First-principles data

| crystal | system | method | remark | ⁶⁷Zn quadrupole coupling C_Q (eQV_zz/h) [MHz] |
|---|---|---|---|---|
| a-InGaZnO4 (cooling rate 3 K/ps) | Zn atom (bonded to 4 O; 2.99 Å from the defect) at interstitial H (charge +1; as a hydroxyl; nearest metals Zn at 2.4 Å, In at 2.6 Å, In at 2.7 Å, Zn at 2.9 Å and Zn at 3.0 Å) | HSE06 on r2SCAN geometries | such values missed their lab check; a learned potential made the glass | -8.7 |